gaseous PF5 | PBE0-D3(BJ) | shortest P-F distance, centre to ligand 1.542 angstrom | d_max(P-F), center to ligand 1.580 angstrom | IAO partial charge of the central P atom 2.50 e | net atomic charge of the central phosphorus atom by Bader partitioning 3.97 e
gaseous PF4⁻, singlet, anion of: phosphorus tetrafluoride | ωB97X-D3(BJ) | length of the shortest bond between central P and ligand F 1.621 angstrom | largest P–F separation between centre and ligand 1.754 angstrom | smallest angle between two P–F bonds at the same P atom 87 deg | largest fluorine–phosphorus–fluorine bond angle 170 deg
gaseous PF5⁻, doublet, anion of: phosphorus pentafluoride | ωB97X-D3(BJ) | length of the shortest bond between central P and ligand F 1.608 angstrom | largest P–F separation between centre and ligand 1.668 angstrom | smallest angle between two P–F bonds at the same P atom 90 deg | largest fluorine–phosphorus–fluorine bond angle 178 deg
gaseous PF5⁺, doublet, in loosely held pieces, cation of: phosphorus pentafluoride | ωB97X-D3(BJ) | shortest d(P–F) 1.486 angstrom